We ran GGA-PBE on the V$_{\mathrm{Si}}^{×}$ defect (next to 4 Si) in ordered Ge$_{0.25}$Si$_{0.75}$ (P2/m, no. 10) (32-atom cell) (remark: doubtful: the moment doesn't fit the electron count, so bands are partly filled on this k-mesh) and found that its M$_{tot}$ per cell is 0.518 Bohr magnetons and its largest local spin magnetic moment μ$_{spin}$ is 0.090 Bohr magnetons.
When S substituting for Cl (site 2 of 2) in K5Cl3Br2 (C2/m) (11.1% S) is calculated with GGA-PBE, the M$_{tot}$ per cell is 1 Bohr magnetons.
We ran DFT-LDA on the Sn$_{\mathrm{In}}$ defect in InS (P6$_3$/mmc, no. 194) (1 in 16) (remark: doubtful: the moment doesn't fit the electron count, so bands are partly filled on this k-mesh) and found that its M$_{tot}$ per cell is 0.550 Bohr magnetons and its largest local spin magnetic moment μ$_{spin}$ is 0.125 Bohr magnetons.
When Ti substituting for Al (site 1 of 2) in InGaAl2Se6 (P1) (25% Ti) is calculated with mBJ, the M$_{tot}$ per cell is 1 Bohr magnetons and the largest local spin magnetic moment μ$_{spin}$ is 0.811 Bohr magnetons.
We ran r²SCAN+rVV10 on the V$_{\mathrm{N}}^{×}$ defect in CoC$_2$N$_2$S$_2$ (C2/m, no. 12) (28-atom cell) (remark: doubtful) and found that its M$_{tot}$ per cell is 4.999 Bohr magnetons and its largest local spin magnetic moment μ$_{spin}$ is 1.785 Bohr magnetons.
When the Li$_{\mathrm{Zn}}$ defect in K$_4$ZnAsP (R3m, no. 160) (1 in 4) is calculated with GGA-PBEsol (remark: doubtful), the M$_{tot}$ per cell is 1 Bohr magnetons.
We ran GGA-PBE on the Cl$_{\mathrm{Se}}$ defect (site 2 of 3) in ordered WS$_{0.5}$Se$_{1.5}$ (P3m1, no. 156) (1 in 12) (remark: doubtful: the cell may not be fully relaxed) and found that its M$_{tot}$ per cell is 0.260 Bohr magnetons and its largest local spin magnetic moment μ$_{spin}$ is 0.072 Bohr magnetons.
We ran DFT-LDA on Sb substituting for Te (site 2 of 2) in W3MoSe6Te2 (P3m1) (1 in 8) (remark: doubtful) and found that its M$_{tot}$ per cell is 0.006 Bohr magnetons and its largest local spin magnetic moment μ$_{spin}$ is 0.001 Bohr magnetons.
We ran GGA-PBE on the V$_{\mathrm{In}}^{×}$ defect (site 2 of 2) in ordered In$_{0.5}$Al$_{0.5}$P$_{0.75}$As$_{0.25}$ (Cm, no. 8) (under +0.5% of biaxial strain in the (001) plane (on the ordered crystal's own axes), 48-atom cell) (remark: doubtful: the moment doesn't fit the electron count, so bands are partly filled on this k-mesh) and found that its M$_{tot}$ per cell is 1.508 Bohr magnetons and its largest local spin magnetic moment μ$_{spin}$ is 0.254 Bohr magnetons.
We ran GGA-PBE on the Ag$_{\mathrm{Ge}}$ defect (site 2 of 3) in GeO$_2$ (C2, no. 5) (1 in 8) and found that its M$_{tot}$ per cell is 1 Bohr magnetons and its largest local spin magnetic moment μ$_{spin}$ is 0.184 Bohr magnetons.
We ran GGA-PBEsol on the V$_{\mathrm{F}}^{×}$ defect in rutile-type CoF$_2$ (24-atom cell) and found that its M$_{tot}$ per cell is 23 Bohr magnetons and its largest local spin magnetic moment μ$_{spin}$ is 2.620 Bohr magnetons.
When Fe substituting for Ti (site 2 of 2) in BaSrTi2O6 (R3m) (1 in 8) is calculated with r²SCAN+rVV10, the M$_{tot}$ per cell is 4 Bohr magnetons and the largest local spin magnetic moment μ$_{spin}$ is 3.293 Bohr magnetons.